A surface Y atom (bonded to 5 O, and to 2 O of the adsorbate; 1.4 Å below the adsorbate-free surface's top heavy atom) beside reacted hexafluoroacetylacetone (enol) (split into C5HF6O2 (on Y) and H (on O)) on fluorinated bixbyite Y2O3(111) slab with 3.1 bridge-site F atoms per nm² of surface (surface coverage 0.52 nm⁻²) was studied in PBEsol ΔSCF on r²SCAN+rVV10 geometries (remark: its lab check passed, but had no case like this; its calibration, in a metal, may not carry over; other products may be lower; less sure for a transition metal in a compound), where its Y 3d5/2 core ionization energy (relative to the vacuum level of the surface with no adsorbate, calibrated using one experimental peak) equals 161.33 eV.